Computed values

Q: What does HSE give for CsH4F5 (I41/a)?
A: The calculated E<sub>g</sub> is 9.57 eV.

Q: What does HSE give for C3H9ClN2O2 (P21)?
A: The calculated E<sub>g</sub> is 6.64 eV.

Task: estimate the HSE result for monoclinic Br2 Cs1 Re3 S4 (P2<sub>1</sub>/c).
Answer: calculated E<sub>g</sub> 2.63 eV

Task: estimate the HSE result for hexagonal Mo3 S6 Te2 W1 (P-6m2).
Answer: calculated E<sub>g</sub> 0.00 eV

Q: What does HSE give for Ho2SiO4Se (Pbcm) (remark: 4f levels left out)?
A: The calculated E<sub>g</sub> is 3.72 eV.

Task: estimate the r²SCAN+rVV10 result for CsK2Pb2Br7 (Imm2).
Answer: calculated E<sub>g</sub> 2.58 eV

Task: estimate the HSE result for B8 BaO.
Answer: calculated E<sub>g</sub> 3.80 eV
In experiments on BaO (rocksalt, Fm-3m), the band gap is 4.0 eV.

Q: What does HSE give for monoclinic Ba1 Cl3 H1 (P2<sub>1</sub>/c)?
A: The calculated E<sub>g</sub> is 6.84 eV.